{"compound": "amorphous InGaZnO4 (cooled at 3 K/ps)", "system": "O atom (of a hydroxyl; neighbours Zn at 2.04 Å (which has 5 O), Ga at 2.06 Å (5 O), Zn at 2.15 Å (6 O); H at 0.972 Å; 0.97 Å from the defect) at interstitial H (charge -1; as a hydroxyl; nearest metals Zn at 2.5 Å, Zn at 2.6 Å, Ga at 2.7 Å, Zn at 2.8 Å and Ga at 3.2 Å)", "method": "r2SCAN", "remark": "such values missed their lab check; a learned potential made the glass; metals trap two of the electrons, and in HSE06 such forms are almost never as stable as charge +1; includes a lasting rearrangement of the glass", "¹⁷O C_Q [MHz]": -6.57, "EFG asymmetry parameter η": 0.61}